* zinc-blende CdTe in F-43m, Cl on Te's site next to a vacancy of Cd, charge -1, atom: Cl with 3 Cd at 2.74 Å, part of the defect: PBEsol ΔSCF on r2SCAN geometries (remark: such values missed their lab check, which had only other elements) Cl 2p core-level binding energy shift relative to substitutional Cl on the Te site in charge state +1 -0.47 eV